With r²SCAN+rVV10, we obtain for the (001) surface of ZrSeS2 [P21/m] (ending in 2 S over Zr) an outward shift δz of outer S atoms with respect to mid-slab of 0.01 angstrom.